SrNi2B2N (space group I4/mmm) by r²SCAN (remark: doubtful: two programs disagree under PBEsol) → bulk resistivity × MFP, c direction 12.28 10⁻¹⁶ Ω m²